orthorhombic Na2O5Pb2 (space group #63)
functional: r2SCAN
formation energy: -1.3 eV per atom